Calculated properties

When an individual Co atom on an uncovered NiAl(110) substrate is calculated with transition-state theory on rev-vdW-DF2 with r²SCAN+rVV10's prefactor (remark: the same calculation in r2SCAN+rVV10 missed its lab check on barriers), the adatom hop rate per path along the easy diffusion direction at 25 °C is 23000 s⁻¹, the adatom hop rate per path along the easy diffusion direction at 100 °C is 990000 s⁻¹, the adatom hop rate per path along the easy diffusion direction at 250 °C is 7.4e+07 s⁻¹ and the adatom hop rate per path along the easy diffusion direction at 400 °C is 8.1e+08 s⁻¹.

When an isolated Ta adatom on Al(111) under 3% biaxial compressive strain is calculated with transition-state theory on PBEsol with r²SCAN+rVV10's prefactor (remark: not checked against measurements; the adatom is metastable, as it's lower once it enters or rearranges the surface), the adatom hop rate per path along the easy diffusion direction at 25 °C is 15 s⁻¹, the adatom hop rate per path along the easy diffusion direction at 100 °C is 2800 s⁻¹, the adatom hop rate per path along the easy diffusion direction at 250 °C is 1.1e+06 s⁻¹ and the adatom hop rate per path along the easy diffusion direction at 400 °C is 3.1e+07 s⁻¹.

We ran transition-state theory on r²SCAN+rVV10 on one Au atom adsorbed on the Ir(111) slab with an applied equibiaxial tensile strain of 1.5% (remark: not checked against measurements; the program warned about an electronic state) and found that its adatom hop rate per path along the easy diffusion direction at 25 °C is 9.8e+08 s⁻¹, its adatom hop rate per path along the easy diffusion direction at 100 °C is 4.1e+09 s⁻¹, its adatom hop rate per path along the easy diffusion direction at 250 °C is 2.1e+10 s⁻¹ and its adatom hop rate per path along the easy diffusion direction at 400 °C is 5.3e+10 s⁻¹.

We ran transition-state theory on r²SCAN+rVV10 on a lone Ge ad-atom on Cu(111) (remark: this method missed its lab check on barriers; only a scale, as the barrier is under 3 kT) and found that its adatom hop rate per path along the easy diffusion direction at 25 °C is 1.4e+11 s⁻¹, its adatom hop rate per path along the easy diffusion direction at 100 °C is 2.3e+11 s⁻¹, its adatom hop rate per path along the easy diffusion direction at 250 °C is 4.2e+11 s⁻¹ and its adatom hop rate per path along the easy diffusion direction at 400 °C is 5.9e+11 s⁻¹.

When an isolated W adatom on 2 ML of pseudomorphic Pt on Ru(0001) is calculated with transition-state theory on RPBE (remark: not checked against measurements; the adatom is metastable, as it's lower once it enters or rearranges the surface; the added element's arrangement is assumed; the prefactor is assumed, and may be tenfold off), the adatom hop rate per path along the easy diffusion direction at 25 °C is 2.9e+10 s⁻¹, the adatom hop rate per path along the easy diffusion direction at 100 °C is 1.1e+11 s⁻¹ and the adatom hop rate per path along the easy diffusion direction at 250 °C is 5.1e+11 s⁻¹.

We ran transition-state theory on r²SCAN+rVV10 with PBEsol's prefactor on one Co atom adsorbed on the Rh(111) slab with an applied equibiaxial tensile strain of 1.5% (remark: not checked against measurements; the slab's magnetism may be an artefact; only a scale, as the barrier is under 3 kT) and found that its adatom hop rate per path along the easy diffusion direction at 400 °C is 2.8e+11 s⁻¹.

When a lone Pt ad-atom on Au(100) is calculated with transition-state theory on r²SCAN+rVV10 (remark: this method missed its lab check on barriers), the adatom hop rate per path along the easy diffusion direction at 25 °C is 9.4e-10 s⁻¹, the adatom hop rate per path along the easy diffusion direction at 100 °C is 1.9e-05 s⁻¹, the adatom hop rate per path along the easy diffusion direction at 250 °C is 1.5 s⁻¹ and the adatom hop rate per path along the easy diffusion direction at 400 °C is 800 s⁻¹.

When a single Mo adatom on Pt(111) under 3% of biaxial tension is calculated with transition-state theory on r²SCAN+rVV10 with PBEsol's prefactor (remark: not checked against measurements; the slab's magnetism may be an artefact), the adatom hop rate per path along the easy diffusion direction at 25 °C is 37 s⁻¹, the adatom hop rate per path along the easy diffusion direction at 100 °C is 6500 s⁻¹, the adatom hop rate per path along the easy diffusion direction at 250 °C is 2.3e+06 s⁻¹ and the adatom hop rate per path along the easy diffusion direction at 400 °C is 6.2e+07 s⁻¹.

When a single Ga adatom on graphene is calculated with transition-state theory on r²SCAN+rVV10 (remark: this method missed its lab check on barriers), the adatom hop rate per path along the easy diffusion direction at 25 °C is 2.9e+10 s⁻¹ and the adatom hop rate per path along the easy diffusion direction at 100 °C is 6.5e+10 s⁻¹.

When a lone V ad-atom on Mo(110) is calculated with transition-state theory on PBEsol with r²SCAN+rVV10's prefactor (remark: the same calculation in r2SCAN+rVV10 missed its lab check on barriers; functionals disagree on its spin), the adatom hop rate per path along the easy diffusion direction at 25 °C is 360000 s⁻¹, the adatom hop rate per path along the easy diffusion direction at 100 °C is 8.9e+06 s⁻¹, the adatom hop rate per path along the easy diffusion direction at 250 °C is 3.5e+08 s⁻¹ and the adatom hop rate per path along the easy diffusion direction at 400 °C is 2.7e+09 s⁻¹.

We ran transition-state theory on RPBE with r²SCAN+rVV10's prefactor on a lone In ad-atom on Ta(110) (remark: the same calculation in r2SCAN+rVV10 missed its lab check on barriers; only a scale, as the barrier is under 3 kT) and found that its adatom hop rate per path along the easy diffusion direction at 25 °C is 2.1e+11 s⁻¹, its adatom hop rate per path along the easy diffusion direction at 100 °C is 3.3e+11 s⁻¹, its adatom hop rate per path along the easy diffusion direction at 250 °C is 5.3e+11 s⁻¹ and its adatom hop rate per path along the easy diffusion direction at 400 °C is 6.9e+11 s⁻¹.

When a lone S ad-atom on Hf(0001) is calculated with transition-state theory on PBEsol (remark: the same calculation in r2SCAN+rVV10 missed its lab check on barriers), the adatom hop rate per path along the easy diffusion direction at 25 °C is 9.4e+08 s⁻¹, the adatom hop rate per path along the easy diffusion direction at 100 °C is 5e+09 s⁻¹, the adatom hop rate per path along the easy diffusion direction at 250 °C is 3.3e+10 s⁻¹ and the adatom hop rate per path along the easy diffusion direction at 400 °C is 9.5e+10 s⁻¹.